We ran a mean-field microkinetic model on r2SCAN+rVV10//rev-vdW-DF2 (worse than guessing on published processes) on thermal ALD of Ir on Ir(111) from Ir(MeCp)(cod), then CH3CH2OH (doses: 10 Pa for 2 s then 100 Pa for 10 s, with 5 s purges, cod: 1,5-cyclooctadiene) (remark: this model missed its lab check; the model has no sink for the precursor's carbon, so any that stays limits growth; no growth of Ir, with solid C favoured; that may be false, as this functional puts deposition too far uphill) and found that its net growth per cycle (GPC) of Ir at 100 °C is 0.00 atoms/nm², its net growth per cycle (GPC) of Ir at 200 °C is 0.00 atoms/nm², its net growth per cycle (GPC) of Ir at 300 °C is 0.00 atoms/nm² and its net growth per cycle (GPC) of Ir at 400 °C is 0.00 atoms/nm².

When the thermal ALD recipe for IrSi on silicon-terminated IrSi(011) (axis convention b < a < c) with Ir(N,N'-dimethylacetamidinate)(CO)2 dosed before SiH3N(CH3)2 (doses: 10 Pa for 2 s then 100 Pa for 10 s, with 5 s purges, Me-amd: N,N'-dimethylacetamidinate) is calculated with a mean-field microkinetic model on optB88-vdW//rev-vdW-DF2 (worse than guessing on published processes) (remark: this model missed its lab check; growth from the precursor alone may be false; the precursor already loosens a ligand as it lands; the model has no sink for the precursor's carbon, so any that stays limits growth; unlimited, CVD-like growth from an endless supply of gas, off the film's composition, with solid C favoured; may be a numerical spike), the net growth per cycle (GPC) of Ir at 200 °C is 3.0 atoms/nm² and the net growth per cycle (GPC) of Si at 200 °C is 4.9 atoms/nm².